First-principles data

| Crystal | Space group | Method | Result |
|---|---|---|---|
| ZrVIr | Amm2 | r2SCAN | Zr-4d N(E$_F$) per eV per Zr atom 0.47; V-3d N(E$_F$) per eV per V atom 0.78; Ir-5d N(E$_F$) per eV per Ir atom 0.32 |
| Fe2NiB | Pnma | r2SCAN | Fe-3d N(E$_F$) per eV per Fe atom 0.59; Ni-3d N(E$_F$) per eV per Ni atom 0.44; B-2p N(E$_F$) per eV per B atom 0.19 |
| FeCo5 | C2/m | r2SCAN | Fe-3d N(E$_F$) per eV per Fe atom 0.56; Co-3d N(E$_F$) per eV per Co atom 0.60 |
| Cu$_2$Y$_6$C | #14 | r2SCAN | Y-4d N(E$_F$) per eV per Y atom 1.21; Cu-3d N(E$_F$) per eV per Cu atom 0.097; C-2p N(E$_F$) per eV per C atom 0.21 |
| tetragonal TbMn2Si2 | I4/mmm, #139 | r2SCAN | Tb-5d N(E$_F$) per eV per Tb atom 0.51; Mn-3d N(E$_F$) per eV per Mn atom 0.96; Si-3p N(E$_F$) per eV per Si atom 0.17 |
| Zn$_4$Rh$_2$La$_3$ | #12 | r2SCAN | La-5d N(E$_F$) per eV per La atom 0.96; La-4f N(E$_F$) per eV per La atom 0.11; Rh-4d N(E$_F$) per eV per Rh atom 0.33; Zn-3d N(E$_F$) per eV per Zn atom 0.009 |
| ScTiCoNi | F-43m | r2SCAN | Sc-3d N(E$_F$) per eV per Sc atom 0.55; Ti-3d N(E$_F$) per eV per Ti atom 1.22; Co-3d N(E$_F$) per eV per Co atom 0.45; Ni-3d N(E$_F$) per eV per Ni atom 1.08 |
| MnNiCs$_2$S$_4$ | #70 | r2SCAN+rVV10 | Ni-3d N(E$_F$) per eV per Ni atom 0.53; Mn-3d N(E$_F$) per eV per Mn atom 0.58; S-3p N(E$_F$) per eV per S atom 0.37 |
| AlLaCa$_2$O | #123 | r2SCAN | Ca-3d N(E$_F$) per eV per Ca atom 0.17; La-5d N(E$_F$) per eV per La atom 0.27; La-4f N(E$_F$) per eV per La atom 0.022; Al-3p N(E$_F$) per eV per Al atom 0.095; O-2p N(E$_F$) per eV per O atom 0.002 |
| Ga$_9$InZn$_2$ | #141 | r2SCAN | Zn-3d N(E$_F$) per eV per Zn atom 0.012; In-5s N(E$_F$) per eV per In atom 0.16; In-5p N(E$_F$) per eV per In atom 0.26; Ga-4s N(E$_F$) per eV per Ga atom 0.10; Ga-4p N(E$_F$) per eV per Ga atom 0.24 |
| Hf4Co3Rh | R-3m | r2SCAN | Hf-5d N(E$_F$) per eV per Hf atom 0.51; Co-3d N(E$_F$) per eV per Co atom 0.15; Rh-4d N(E$_F$) per eV per Rh atom 0.13 |
| LaNi | Cmcm | r2SCAN | La-5d N(E$_F$) per eV per La atom 0.90; La-4f N(E$_F$) per eV per La atom 0.084; Ni-3d N(E$_F$) per eV per Ni atom 0.31 |
| Sc2HfCu | P4/mmm | r2SCAN | Sc-3d N(E$_F$) per eV per Sc atom 0.88; Hf-5d N(E$_F$) per eV per Hf atom 1.25; Cu-3d N(E$_F$) per eV per Cu atom 0.066 |
| RhFeO$_4$ | #14 | r2SCAN+U | Fe-3d N(E$_F$) per eV per Fe atom 0.086; Rh-4d N(E$_F$) per eV per Rh atom 0.67; O-2p N(E$_F$) per eV per O atom 0.23 |
| Pd$_{14}$Te | #2 | r2SCAN | Pd-4d N(E$_F$) per eV per Pd atom 1.13; Te-5s N(E$_F$) per eV per Te atom 0.084; Te-5p N(E$_F$) per eV per Te atom 0.42 |
| NbTi$_2$Sb$_2$ | #36 | r2SCAN | Ti-3d N(E$_F$) per eV per Ti atom 1.31; Nb-4d N(E$_F$) per eV per Nb atom 0.83; Sb-5s N(E$_F$) per eV per Sb atom 0.012; Sb-5p N(E$_F$) per eV per Sb atom 0.14 |